Calculated properties

[r2SCAN] Mg2ZnN2 (P3m1), (11-20) surface: surface energy σ = 1.24 J/m^2
[r²SCAN+rVV10] Sr6CaY2O9 (2-1-11) (#162): surface energy σ = 0.74 J/m^2